diamond cubic elemental silicon (space group Fd-3m, #227), Ti_i center, charge +2, spin 1, about C3v symmetry, nucleus: Si with 4 Si at 2.34 to 2.42 Å and 1 Ti at 2.51 Å, 2.51 Å from the atom with the most spin
functional: r²SCAN on HSE06 geometries
∫(ρ↑ − ρ↓) dV over the atom's Voronoi cell: 0.056 electrons

4-atom Pt cluster on TiN(111) terminated by a complete NH layer at the positions of the next N layer, most stable structure located, not reacted with the substrate
functional: DFT-PBEsol
remark: the same calculation in r2SCAN+rVV10 missed its lab check; rests on an intact structure that is metastable against reacting with the surface; an idealized termination
cluster binding energy per atom vs. separated adatoms on the surface (positive = bound): 1.45 eV
binding energy of one atom to the rest of the adsorbed cluster, relative to an isolated adatom (positive if bound): 2.39 eV
formation energy per atom relative to the bulk metal: 2.31 eV
E_frag (2 + 2 atoms, fragments adsorbed): 3.16 eV

In-Ga-Zn oxide (amorphous, 3:2:1 metal atomic ratio), O atom (bonded to 2 In and 1 Zn at 1.89 to 2.11 Å), defect-free, melt-quenched sample 2
functional: r²SCAN with semicore states
remark: such values missed their lab check; a learned potential made the glass
¹⁷O quadrupolar coupling constant C_Q: 6.30 MHz

iridium (space group Fm-3m, #225), C–vacancy complex, vacancies in thermal equilibrium, CH4 and H2 partial pressures of 1 bar each, neglecting compound formation
functional: DFT-r2SCAN
remark: not checked against measurements
log10 of the equilibrium concentration of dissolved C in atoms per host atom at 100 °C: -51.0
log10 of the equilibrium concentration of dissolved C in atoms per host atom at 400 °C: -25.6
log10 of the equilibrium concentration of dissolved C in atoms per host atom at 800 °C: -13.6